DFT results

Calculations on an O atom (bonded to 1 In, 1 Ga and 1 Zn; 2.16 Å from the defect) at an O vacancy with one H 2.1 Å away (charge -1; as H on metal; the missing O was bonded to 1 Ga and 3 Zn; the metals nearest to the vacant site are Ga at 1.7 Å, Zn at 1.8 Å, Zn at 2.0 Å, Zn at 2.6 Å and Zn at 2.7 Å) in a-InGaZnO4 (cooling rate 270 K/ps) with LAK on r²SCAN geometries (remark: such values missed their lab check; a learned potential made the glass; it may ionize in a larger cell; metals trap two of the electrons, and in HSE06 such forms are almost never as stable as charge +1; includes a lasting rearrangement of the glass) yield a ¹⁷O C_Q of 5.09 MHz.
Calculations on an O atom (bonded to 2 In and 1 Ga at 1.81 to 2.13 Å) in a-In–Ga–Zn–O with cation ratio In:Ga:Zn = 3:2:1 (defect-free, melt-quenched sample 4) with r2SCAN meta-GGA (remark: such values missed their lab check; a learned potential made the glass) yield a ¹⁷O C_Q of 5.39 MHz and an EFG tensor asymmetry of 0.77.
Calculations on an O atom (bonded to 1 In, 2 Ga and 1 Zn; 3.09 Å from the defect) at interstitial H (charge -1; as H on metal; nearest metals Zn at 1.6 Å, Zn at 1.8 Å, In at 2.6 Å, Ga at 3.1 Å and Ga at 3.4 Å) in a-In–Ga–Zn–O with cation ratio In:Ga:Zn = 2:3:1 with r2SCAN meta-GGA (remark: such values missed their lab check; a learned potential made the glass; usually not the lowest form at this charge; includes a lasting rearrangement of the glass) yield a ¹⁷O C_Q of 3.53 MHz and an EFG tensor asymmetry of 0.31.
With r2SCAN meta-GGA, we obtain for an O atom (bonded to 2 Ga and 1 Zn at 1.83 to 2.02 Å) in a-In–Ga–Zn–O with cation ratio In:Ga:Zn = 1:2:1 (defect-free, melt-quenched sample 6) (remark: such values missed their lab check; a learned potential made the glass) a ¹⁷O C_Q of 5.29 MHz and an EFG tensor asymmetry of 0.59.
Calculations on an O atom (bonded to 3 Ga; 3.14 Å from the defect) at an O vacancy (charge +2; the missing O was bonded to 2 Ga and 1 Zn; nearest metals Zn at 2.0 Å, Ga at 2.3 Å, Ga at 2.6 Å, In at 3.0 Å and Ga at 3.7 Å) in a-In–Ga–Zn–O with cation ratio In:Ga:Zn = 1:4:1 with HSE06 on r²SCAN geometries (remark: such values missed their lab check; a learned potential made the glass; includes a lasting rearrangement of the glass) yield a ¹⁷O C_Q of 5.01 MHz.
Calculations on an O atom (bonded to 2 Ga and 2 Zn; 3.77 Å from the defect) at interstitial H (charge +1; as a hydroxyl; nearest metals Ga at 2.3 Å, Ga at 2.6 Å, Ga at 2.7 Å, Ga at 3.1 Å and Ga at 3.3 Å) in a-Ga-Zn-O (cation ratio Ga:Zn = 2:1) with r2SCAN meta-GGA (remark: such values missed their lab check; a learned potential made the glass; includes a lasting rearrangement of the glass) yield a ¹⁷O C_Q of 3.59 MHz and an EFG tensor asymmetry of 0.25.
Calculations on an O atom (bonded to 1 In and 3 Zn; 2.88 Å from the defect) at interstitial H (charge +1; as a hydroxyl; nearest metals Zn at 2.3 Å, Zn at 2.5 Å, In at 2.7 Å, In at 2.7 Å and In at 2.7 Å) in a-In-Zn-O (cation ratio In:Zn = 1:2) with LAK on r²SCAN geometries (remark: such values missed their lab check; a learned potential made the glass) yield a ¹⁷O C_Q of 2.30 MHz.
With LAK on r²SCAN geometries, we obtain for an O atom (bonded to 4 Zn; 3.38 Å from the defect) at interstitial H (charge -1; as H on metal; nearest metals Zn at 1.6 Å, Zn at 1.7 Å, Zn at 2.3 Å, Zn at 2.5 Å and Ga at 2.9 Å) in a-Ga-Zn-O (cation ratio Ga:Zn = 1:2) (remark: such values missed their lab check; a learned potential made the glass; usually not the lowest form at this charge) a ¹⁷O C_Q of 3.66 MHz.
Calculations on an O atom (bonded to 1 Ga and 2 Zn; to 1 In, 1 Ga and 2 Zn without the defect; 3.37 Å from the defect) at an O vacancy (charge 0; the missing O was bonded to 3 In and 1 Zn; nearest metals In at 1.7 Å, Zn at 1.8 Å, In at 2.1 Å, In at 2.6 Å and Zn at 3.5 Å) in a-In–Ga–Zn–O with cation ratio In:Ga:Zn = 2:1:2 with HSE06 on r²SCAN geometries (remark: such values missed their lab check; a learned potential made the glass) yield a ¹⁷O C_Q of 2.73 MHz.
With HSE06 on r²SCAN geometries, we obtain for an O atom (bonded to 1 In and 3 Zn at 1.93 to 2.14 Å) in a-In–Ga–Zn–O with cation ratio In:Ga:Zn = 1:1:2 (defect-free, melt-quenched sample 7) (remark: such values missed their lab check; a learned potential made the glass) a ¹⁷O C_Q of 3.29 MHz.
With HSE06 on r²SCAN geometries, we obtain for an O atom (bonded to 3 Ga; 2.51 Å from the defect) at an O vacancy holding two H (charge 0; as two H on metals; the missing O was bonded to 1 In and 2 Ga; nearest metals Ga at 1.6 Å, Ga at 2.1 Å, In at 2.4 Å, Ga at 3.2 Å and Ga at 3.6 Å) in a-In-Ga-O (cation ratio In:Ga = 1:5) (remark: such values missed their lab check; a learned potential made the glass) a ¹⁷O C_Q of 4.18 MHz.
With r2SCAN meta-GGA, we obtain for an O atom (neighbours Zn at 1.93 Å (which has 4 O), Zn at 1.95 Å (4 O), Zn at 1.99 Å (4 O), Zn at 2.04 Å (3 O); 2.34 Å from the defect) at an O vacancy holding one H (charge -1; as H on metal; the missing O was bonded to 1 In and 3 Zn; nearest metals Zn at 1.6 Å, Zn at 1.9 Å, In at 2.1 Å, Zn at 2.5 Å and Zn at 3.1 Å) in a-In-Zn-O (cation ratio In:Zn = 1:5) (remark: such values missed their lab check; a learned potential made the glass; it may ionize in a larger cell; metals trap two of the electrons, and in HSE06 such forms are almost never as stable as charge +1) a ¹⁷O C_Q of -1.35 MHz and an EFG tensor asymmetry of 0.53.
With HSE06 on r²SCAN geometries, we obtain for an O atom (bonded to 1 In and 3 Zn; 3.76 Å from the defect) at an O vacancy (charge 0; the missing O was bonded to 2 In and 2 Zn; nearest metals In at 1.7 Å, Zn at 1.7 Å, In at 2.4 Å, Zn at 2.7 Å and Zn at 3.1 Å) in a-In–Ga–Zn–O with cation ratio In:Ga:Zn = 5:1:6 (remark: such values missed their lab check; a learned potential made the glass) a ¹⁷O C_Q of -1.43 MHz.
Calculations on an O atom (neighbours Ga at 1.89 Å (which has 5 O), Zn at 1.90 Å (4 O), Zn at 1.94 Å (4 O); 3.25 Å from the defect) at an O vacancy holding two H (charge 0; as two H on metals; the missing O was bonded to 1 Ga and 3 Zn; nearest metals Zn at 1.6 Å, Ga at 2.0 Å, Zn at 2.2 Å, Zn at 2.3 Å and Ga at 3.3 Å) in a-Ga-Zn-O (cation ratio Ga:Zn = 1:5) with HSE06 on r²SCAN geometries (remark: such values missed their lab check; a learned potential made the glass) yield a ¹⁷O C_Q of 4.22 MHz and an EFG tensor asymmetry of 0.34.
Calculations on an O atom (bonded to 2 In and 1 Ga at 1.83 to 2.11 Å) in amorphous In-Ga oxide (In:Ga = 1:1) (defect-free, quenched sample 8) with HSE06 on r²SCAN geometries (remark: such values missed their lab check; a learned potential made the glass) yield a ¹⁷O C_Q of 5.75 MHz.
Calculations on an O atom (bonded to 3 Ga; 3.61 Å from the defect) at an O vacancy (charge 0; the missing O was bonded to 3 Ga; nearest metals Ga at 1.4 Å, Ga at 1.6 Å, Ga at 2.0 Å, Ga at 2.8 Å and Zn at 3.1 Å) in a-Ga-Zn-O (cation ratio Ga:Zn = 5:1) with r2SCAN meta-GGA (remark: such values missed their lab check; a learned potential made the glass) yield a ¹⁷O C_Q of 4.32 MHz and an EFG tensor asymmetry of 0.41.